1. LiMg2Pt2Ge2 [P-4m2]: DFT (PBEsol) E_f -0.61 eV per atom